Computed values

## Zr4Al5B3 [P-6m2]
TM results
remark: doubtful: the cell and its end members may not have kept one structure
energy of mixing ΔE_mix (reference states: ZrB2 and ZrAl2, both in space group P6/mmm): 289.4 meV atom⁻¹